formula; case; method; remark; change in work function on coating (the step in the vacuum level, with no band bending) [eV]
bare (0001)-oriented α-Al2O3 substrate; ordered monolayer of the amine C8H19N (R-NH2 → RNH2*, R = octyl), 3.41 molecules per nm², 2 per cell; rev-vdW-DF2; "this kind of calculation missed its lab check; such changes were mostly too negative"; -2.41